Computed values

crystal & symmetry & system & method & remark & result \\
\hline
MoSi$_2$ & No. 139 & Fe replacing Mo (FeMo) & DFT (PBEsol) & not checked against measurements & formation energy relative to that of Fe's most stable site (extreme Mo-rich limit, where a native defect costs no energy) 2.87 eV; formation energy relative to that of Fe's most stable site (extreme Si-rich limit, where a native defect costs no energy) 0.00 eV; formation energy relative to that of Fe's most stable site (chemical potentials midway between their two extremes) 0.00 eV \\
Al3Sc & Pm-3m & Fe on Al's site & DFT (r2SCAN) & not checked against measurements & formation energy relative to that of Fe's most stable site (extreme Al-rich limit, where a native defect costs no energy) 0.64 eV; formation energy relative to that of Fe's most stable site (extreme Sc-rich limit, where a native defect costs no energy) 0.00 eV; formation energy relative to that of Fe's most stable site (chemical potentials midway between their two extremes) 0.00 eV \\
RuAl & No. 221 & Fe replacing Ru (FeRu) & RPBE & not checked against measurements & formation energy relative to that of Fe's most stable site (extreme Ru-rich limit, where a native defect costs no energy) 1.26 eV; formation energy relative to that of Fe's most stable site (extreme Al-rich limit, where a native defect costs no energy) 0.00 eV; formation energy relative to that of Fe's most stable site (chemical potentials midway between their two extremes) 0.22 eV \\